First-principles data

Compound  Space group  System  Method  Remark  Result
massicot (OPb)  -  Ga_Pb center, sublattice concentration 1/16  rVV10  -  total spin moment m_s of the cell 1 μB
perovskite F3KNi  -  Au_Ni center, sublattice concentration 1/6  SCAN  -  total spin moment m_s of the cell 1 μB; largest local magnetic moment (spin contribution) 1.708 μB
GeMg2O6Ti  R3, no. 146  Mg_Ti^× center, 40 atoms/cell  optB86b-vdW  -  total spin moment m_s of the cell 1.998 μB; largest local magnetic moment (spin contribution) 0.177 μB
SiGe3O8  Immm  B substituting for Ge (site 1 of 2), 16.7% B  BLYP  -  total spin moment m_s of the cell 0.915 μB; largest local magnetic moment (spin contribution) 0.176 μB
BeCd2Te3  P3m1  I substituting for Te (next to 3 Be and 1 Cd), 1 in 12  DFT-PBEsol  doubtful: the moment doesn't fit the electron count, so bands are partly filled on this k-mesh  total spin moment m_s of the cell 0.779 μB; largest local magnetic moment (spin contribution) 0.106 μB
MgZnO2  P3m1  N substituting for O (next to 1 Mg and 3 Zn), under +2.4% of biaxial strain in the (0001) plane, 5.56% N  DFT-PBE  -  total spin moment m_s of the cell 1 μB; largest local magnetic moment (spin contribution) 0.450 μB
GeO8Sn3  Immm, no. 71  V_Sn^× center (site 1 of 2), 24 atoms/cell  rSCAN  -  total spin moment m_s of the cell 4 μB; largest local magnetic moment (spin contribution) 0.403 μB
Br6CsRbTe  F-43m, no. 216  V_Te^× center, 36 atoms/cell  PBE+D3  -  total spin moment m_s of the cell 2 μB; largest local magnetic moment (spin contribution) 0.758 μB